ThB6 (Pm-3m): calculated and measured properties

Superconducting temperature: calculated: anisotropic Eliashberg theory in PBEsol 0 K; isotropic Eliashberg theory in PBEsol 0 K; isotropic Eliashberg theory in r²SCAN 0.1 K; anisotropic Eliashberg theory in r²SCAN 0.1 K | measured: 0.74 K (CaB6 type)
Cohesive energy: calculated: PBE 6.74 eV/atom; r2SCAN 6.68 eV/atom | measured: 6.26 eV per atom (cubic, atomization energy from thermochemical data at 298 K)